## K4HgNp3O12 in Im-3m, no. 229
r2SCAN+U results
size of the spin moment per neptunium atom with spin-orbit interaction included: 0.92 μ_B

## Li2CrPaSe4 in P2/m, no. 10
r2SCAN meta-GGA results
size of the spin moment per chromium atom with spin-orbit interaction included: 3.57 μ_B
size of the spin moment per protactinium atom with spin-orbit interaction included: 0.83 μ_B
net spin magnetic moment including spin–orbit interaction: 4.96 μB per formula unit

## Fr3Cu2Cl8 in C2/m, no. 12
r2SCAN+rVV10 results
size of the spin moment per copper atom with spin-orbit interaction included: 0.69 μ_B
size of the spin moment per chlorine atom with spin-orbit interaction included: 0.13 μ_B

## Ba2PaBr8 in C2/m
r2SCAN+rVV10 results
size of the spin moment per protactinium atom with spin-orbit interaction included: 0.90 μ_B
net spin magnetic moment including spin–orbit interaction: 0.94 μB per formula unit

## Ti4CrAu3 in P4/mmm, no. 123
r2SCAN meta-GGA results
size of the spin moment per chromium atom with spin-orbit interaction included: 1.61 μ_B

## Tl2Cu3NpF12 in R-3m, no. 166
r2SCAN+U+rVV10 results
size of the spin moment per copper atom with spin-orbit interaction included: 0.80 μ_B
size of the spin moment per neptunium atom with spin-orbit interaction included: 2.44 μ_B
net spin magnetic moment including spin–orbit interaction: 1.87 μB per formula unit

## FeSb2 in I4/mcm, no. 140
r2SCAN meta-GGA results
size of the spin moment per iron atom with spin-orbit interaction included: 2.84 μ_B
net spin magnetic moment including spin–orbit interaction: 2.62 μB per formula unit

## NaTl2CrF6 in Fm-3m
r2SCAN+U results
size of the spin moment per chromium atom with spin-orbit interaction included: 2.41 μ_B
net spin magnetic moment including spin–orbit interaction: 3.00 μB per formula unit

## ScTa4Mn5 in P4/mmm
r2SCAN meta-GGA results
size of the spin moment per scandium atom with spin-orbit interaction included: 0.44 μ_B
net spin magnetic moment including spin–orbit interaction: 5.13 μB per formula unit

## Ca2Eu2Bi2O in I4/mmm, no. 139
r2SCAN+rVV10 results
size of the spin moment per europium atom with spin-orbit interaction included: 6.60 μ_B

## CsPb2PdBr8 in P-1
r2SCAN+rVV10 results
size of the spin moment per palladium atom with spin-orbit interaction included: 0.47 μ_B

## Ba3NpO6 in C2/m, no. 12
r2SCAN meta-GGA results
size of the spin moment per neptunium atom with spin-orbit interaction included: 0.96 μ_B

## Cr2Ni3Pt3 in Pmmm
r2SCAN meta-GGA results
size of the spin moment per chromium atom with spin-orbit interaction included: 2.91 μ_B
net spin magnetic moment including spin–orbit interaction: 4.54 μB per formula unit

## K2TcI2Cl4 in C2/m, no. 12
r2SCAN+rVV10 results
size of the spin moment per technetium atom with spin-orbit interaction included: 2.07 μ_B

## Tl2WCl6 in I4/mmm, no. 139
r2SCAN+U+rVV10 results
size of the spin moment per tungsten atom with spin-orbit interaction included: 1.20 μ_B

## CaPaNb2O8 in I-4, no. 82
r2SCAN meta-GGA results
size of the spin moment per protactinium atom with spin-orbit interaction included: 0.69 μ_B

## MnTa2F12 in P-1, no. 2
r2SCAN+U+rVV10 results
size of the spin moment per manganese atom with spin-orbit interaction included: 4.26 μ_B
net spin magnetic moment including spin–orbit interaction: 5.00 μB per formula unit

## Ac2NiO4 in I4/mmm
r2SCAN+U results
size of the spin moment per nickel atom with spin-orbit interaction included: 1.61 μ_B

## CaUI6 in C2/c, no. 15
r2SCAN+rVV10 results
size of the spin moment per uranium atom with spin-orbit interaction included: 1.92 μ_B
net spin magnetic moment including spin–orbit interaction: 1.92 μB per formula unit

## CuCoIrO6 in P31c
r2SCAN+U results
size of the spin moment per copper atom with spin-orbit interaction included: 0.79 μ_B
size of the spin moment per iridium atom with spin-orbit interaction included: 0.63 μ_B

## CaFePoO6 in P-31c, no. 163
r2SCAN+U results
size of the spin moment per iron atom with spin-orbit interaction included: 3.35 μ_B
net spin magnetic moment including spin–orbit interaction: 4.00 μB per formula unit

## Co5Ir3 in C2/c, no. 15
r2SCAN meta-GGA results
size of the spin moment per cobalt atom with spin-orbit interaction included: 1.98 μ_B
net spin magnetic moment including spin–orbit interaction: 10.71 μB per formula unit

## Na2U2ZrS6 in C2/m, no. 12
r2SCAN meta-GGA results
size of the spin moment per uranium atom with spin-orbit interaction included: 2.25 μ_B
size of the spin moment per zirconium atom with spin-orbit interaction included: 0.27 μ_B
net spin magnetic moment including spin–orbit interaction: 5.77 μB per formula unit

## CoPt3 in Cmmm, no. 65
r2SCAN meta-GGA results
size of the spin moment per cobalt atom with spin-orbit interaction included: 2.26 μ_B
size of the spin moment per platinum atom with spin-orbit interaction included: 0.31 μ_B
net spin magnetic moment including spin–orbit interaction: 3.04 μB per formula unit

## Na2CeUS4 in P2/m, no. 10
r2SCAN meta-GGA results
size of the spin moment per cerium atom with spin-orbit interaction included: 1.04 μ_B
size of the spin moment per uranium atom with spin-orbit interaction included: 2.40 μ_B
net spin magnetic moment including spin–orbit interaction: 3.88 μB per formula unit

## CeAuSiH in P-3m1, no. 164
r2SCAN meta-GGA results
size of the spin moment per cerium atom with spin-orbit interaction included: 0.92 μ_B

## Sr10Cu5W4MoO30 in I4/m, no. 87
r2SCAN meta-GGA results
size of the spin moment per copper atom with spin-orbit interaction included: 0.68 μ_B

## KPu2I6 in P-31m, no. 162
r2SCAN+U results
size of the spin moment per plutonium atom with spin-orbit interaction included: 5.15 μ_B
net spin magnetic moment including spin–orbit interaction: 10.72 μB per formula unit

## TlPb2PuBr8 in P2/m, no. 10
r2SCAN+rVV10 results
size of the spin moment per plutonium atom with spin-orbit interaction included: 4.62 μ_B
net spin magnetic moment including spin–orbit interaction: 4.84 μB per formula unit

## SrPuO2Cl in P21/m
r2SCAN meta-GGA results
size of the spin moment per plutonium atom with spin-orbit interaction included: 3.96 μ_B
net spin magnetic moment including spin–orbit interaction: 4.86 μB per formula unit

## RbIr2F11 in Ibam, no. 72
r2SCAN meta-GGA results
size of the spin moment per iridium atom with spin-orbit interaction included: 0.74 μ_B

## TaFeNiRu in Pmmm
r2SCAN meta-GGA results
size of the spin moment per tantalum atom with spin-orbit interaction included: 0.26 μ_B
size of the spin moment per iron atom with spin-orbit interaction included: 2.66 μ_B
size of the spin moment per nickel atom with spin-orbit interaction included: 0.19 μ_B
size of the spin moment per ruthenium atom with spin-orbit interaction included: 0.31 μ_B
net spin magnetic moment including spin–orbit interaction: 2.65 μB per formula unit